First-principles data

## additional Cl atom in a-Ru80P20, averaged over amorphous models, bottleneck saddle of the minimum-barrier percolation path
r²SCAN results
remark: a learned potential made the glass
d_min(Cl–host): 2.21 Å
number of nearest neighbours of Cl: 5.3